Simulation summary

Crystal	Symmetry	Case	Method	Remark	Result
hafnium nitride (HfN)	Fm-3m, No. 225	Pd$_{\mathrm{N}}$, chemical potentials bounded by the elemental phases or spontaneous vacancy formation, competing compounds not considered	RPBE on r2SCAN geometries	not checked against measurements	solution energy (Hf-rich, Pd from bulk Pd) 3.07 eV; solution energy (N-rich, Pd from bulk Pd) 3.84 eV
SiOₓ glass (x = 1.5, simulated as Si$_{44}$O$_{66}$)	-	one NH3 molecule, most stable location in one simulation box, center-to-nearest-atom distance in undisturbed glass: 2.45 Å, shortest contact: N···Si 2.10 Å	r2SCAN on r2SCAN+rVV10 geometries	not checked against measurements; the glass is a bond-switching model	solution energy (from the free gas, negative if bound) -0.45 eV
WC	P-6m2	Cl trapped at a vacancy of W, Cl next to 5 W and 5 C, host C displaced off the lattice sites, including the vacancy's formation, Cl taken from Cl2 gas, removed W referred to the pure element	RPBE on rescaled r2SCAN geometries	not checked against measurements	solution energy (without zero-point energy) 8.57 eV; solution energy (with zero-point energy from r2SCAN) 8.62 eV
AlIr	Pm-3m, No. 221	Si$_{\mathrm{Ir}}$	RPBE on r2SCAN geometries	not checked against measurements	solution energy (against bulk Si and bulk Ir) 2.98 eV
rhodium aluminide (RhAl)	Pm-3m, No. 221	Os$_{\mathrm{Rh}}$, chemical potentials bounded by the elemental phases or spontaneous vacancy formation, competing compounds not considered	PBEsol on r2SCAN geometries	not checked against measurements	solution energy (Rh-rich, Os from bulk Os) 1.07 eV; solution energy (Al-rich, Os from bulk Os) -0.87 eV
dititanium nitride (Ti$_2$N)	P4$_2$/mnm, No. 136	interstitial vanadium	optB86b-vdW on r2SCAN geometries	not checked against measurements	solution energy (against bulk V) 4.37 eV
added iridium atom in amorphous silicon oxycarbide with 9% C and no H	-	in charge state +3, E$_F$ = (E$_{VBM}$ + E$_{CBM}$)/2, averaged over the most favourable site per cell	r2SCAN+rVV10 on r2SCAN geometries	not checked against measurements; the glass is a bond-switching model	solution energy (against bulk Ir) 8.48 eV; solution energy (against a free Ir atom) 0.90 eV
hafnium carbide (HfC)	Fm-3m, No. 225	Ru$_{\mathrm{C}}$, chemical potentials bounded by the elemental phases or spontaneous vacancy formation, competing compounds not considered	PBEsol on r2SCAN geometries	not checked against measurements	solution energy (Hf-rich, Ru from bulk Ru) 5.73 eV; solution energy (C-rich, Ru from bulk Ru) 6.95 eV
trinickel aluminide (Ni$_3$Al)	Pm-3m, No. 221	N bound to the Al vacancy, N neighboring 5 Ni, after a single Ni hop from its own site to one normally held by Al, counting the energy to form the vacancy, N$_2$ gas as N source, removed Al sent to its elemental reservoir	r2SCAN	not checked against measurements; run without spin, though r2SCAN would give the crystal moments	solution energy (without zero-point energy) 3.20 eV; solution energy (with zero-point energy) 3.24 eV
Ta$_5$N$_6$	P6$_3$/mcm, No. 193	Bi$_{\mathrm{N}}$	optB86b-vdW on r2SCAN geometries	not checked against measurements	solution energy (against bulk Bi and N2) 8.28 eV
an extra Ni atom in hydrogenated amorphous silicon, with 10% H	-	charge 0, mean over cells' lowest sites	r2SCAN+rVV10 on r2SCAN geometries	not checked against measurements; a learned potential made the glass; the glass settled further in some cells	solution energy (against bulk Ni) -0.59 eV; solution energy (against a free Ni atom) -5.44 eV
AlTi$_2$C	P6$_3$/mmc, No. 194	P bound to the C vacancy, phosphorus absorbed from gaseous P2 at a site bordered by 6 Ti, counting the cost of creating the vacancy by moving one C to its elemental phase	r2SCAN	not checked against measurements	solution energy (without zero-point energy) 0.21 eV; solution energy (with zero-point energy) 0.27 eV
additional nickel atom in the amorphous La$_2$Si$_2$O$_7$ matrix	-	in charge state +2, E$_F$ = (E$_{VBM}$ + E$_{CBM}$)/2, averaged over the most favourable site per cell	r2SCAN	not checked against measurements; a learned potential made the glass; the glass settled further in some cells	solution energy (against bulk Ni) 1.15 eV; solution energy (against a free Ni atom) -3.44 eV
hafnium diboride (HfB$_2$)	P6/mmm, No. 191	Ni$_{\mathrm{Hf}}$, chemical potentials bounded by the elemental phases or spontaneous vacancy formation, competing compounds not considered	PBEsol on r2SCAN geometries	not checked against measurements; may not be converged with the cell's size	solution energy (Hf-rich, Ni from bulk Ni) 4.50 eV; solution energy (B-rich, Ni from bulk Ni) 1.27 eV
Al$_3$Ru$_2$	I4/mmm, No. 139	La$_{\mathrm{Ru}}$	RPBE on r2SCAN geometries	not checked against measurements	solution energy (against bulk La and bulk Ru) 4.20 eV
an extra Mg atom in borosilicate glass with four B to 15 Si	-	charge +2, Fermi level at mid-gap, mean over cells' lowest sites	DD-PBE0 on r2SCAN geometries	not checked against measurements; the glass is a bond-switching model	solution energy (against a free Mg atom) -2.62 eV
single Ni impurity atom in glassy SiOₓ with x = 1.5	-	net charge 0, mean of per-cell minimum-energy sites	r2SCAN+rVV10 on r2SCAN geometries	not checked against measurements; the glass is a bond-switching model	solution energy (against bulk Ni) 1.52 eV; solution energy (against a free Ni atom) -3.33 eV
Ta	P42/mnm	Fe on Ta's site, the lowest of the inequivalent sites	optB86b-vdW on r2SCAN geometries	not checked against measurements	solution energy (against bulk Fe) -0.19 eV
TiB2	P6/mmm	Os on Ti's site	PBEsol on r2SCAN geometries	not checked against measurements; may not be converged with the cell's size	solution energy (against bulk Os and bulk Ti) 4.44 eV
molybdenum mononitride (MoN)	Pnma, No. 62	Pd$_{\mathrm{N}}$	PBEsol on r2SCAN geometries	not checked against measurements; the perfect host can distort, which makes this less sure	solution energy (against bulk Pd and N2) 5.90 eV
dinickel silicide (Ni$_2$Si)	Pnma, No. 62	Bi$_{\mathrm{Ni}}$, most stable of the symmetry-inequivalent sites	r2SCAN	not checked against measurements	solution energy (against bulk Bi and bulk Ni) 5.91 eV
molybdenum disilicide (MoSi$_2$)	I4/mmm, No. 139	Mg$_{\mathrm{Mo}}$	PBEsol on r2SCAN geometries	not checked against measurements; may not be converged with the cell's size	solution energy (against bulk Mg and bulk Mo) 3.41 eV
additional gallium atom in the amorphous NbN matrix	-	largest interstitial voids as initial sites, relaxed, arithmetic mean over sites	PBEsol on r2SCAN geometries	not checked against measurements; a learned potential made the glass; an estimate, as the glass settled further at some sites	solution energy (against bulk Ga) 0.58 eV
purple plague (AuAl$_2$)	Fm-3m, No. 225	Hf$_{\mathrm{Al}}$, chemical potentials bounded by the elemental phases or spontaneous vacancy formation, competing compounds not considered	PBEsol on r2SCAN geometries	not checked against measurements	solution energy (Au-rich, Hf from bulk Hf) 0.05 eV; solution energy (Al-rich, Hf from bulk Hf) 0.73 eV
tungsten mononitride (WN)	Pm-3m, No. 221	Cr$_{\mathrm{W}}$	RPBE on r2SCAN geometries	not checked against measurements	solution energy (against bulk Cr and bulk W) 0.45 eV
an extra K atom in amorphous Ni55W45	-	relaxed from the largest voids, mean over sites	PBEsol on r2SCAN geometries	not checked against measurements; a learned potential made the glass	solution energy (against bulk K) 5.38 eV
nickel disilicide (NiSi$_2$)	Fm-3m, No. 225	Cr$_{\mathrm{Ni}}$	PBEsol on r2SCAN geometries	not checked against measurements	solution energy (against bulk Cr and bulk Ni) 0.60 eV
niobium nitride (NbN)	P-6m2, No. 187	C bound to the N vacancy, C coordinated by 6 Nb and 2 N, vacancy formation energy included, C referenced to diamond and removed N to elemental N	r2SCAN	not checked against measurements	solution energy (without zero-point energy) 1.79 eV
amorphous GeO2	-	one triplet O2 molecule, at one cell's lowest site, centred 2.96 Å from the nearest atom of the undisturbed glass, closest contact O to O 2.95 Å	r2SCAN on r2SCAN+rVV10 geometries	not checked against measurements; a learned potential made the glass; the search can miss sites where the gas takes an electron or reacts	solution energy (from the free gas, negative if bound) -0.08 eV
tantalum nitride (TaN)	P-6m2, No. 187	Ir$_{\mathrm{Ta}}$	PBEsol on r2SCAN geometries	not checked against measurements; may not be converged with the cell's size	solution energy (against bulk Ir and bulk Ta) 4.87 eV
an extra K atom in amorphous Mo2C	-	relaxed from the largest voids, mean over sites	PBEsol on r2SCAN geometries	not checked against measurements; a learned potential made the glass	solution energy (against bulk K) 4.40 eV
additional lithium atom in the amorphous HfO$_2$ matrix	-	in charge state +1, E$_F$ = (E$_{VBM}$ + E$_{CBM}$)/2, averaged over the most favourable site per cell	r2SCAN	not checked against measurements; a learned potential made the glass	solution energy (against bulk Li) -2.27 eV; solution energy (against a free Li atom) -3.85 eV